crystal & space group & theory & surface energy [J m⁻²] \\
\hline
intermetallic Fe$_{2}$Pd(110) slab & Fd$\bar{3}$m, #227 & r2SCAN meta-GGA & 2.02 \\